DFT results

With LDA, we obtain for tetragonal Pb4Hf2TiSnO12 (#107) (remark: doubtful: it includes the strain energy of another functional's geometry) a ΔE_mix vs. P4mm Pb2HfTiO6 and P4mm Pb2HfSnO6 of -0.837 meV/atom.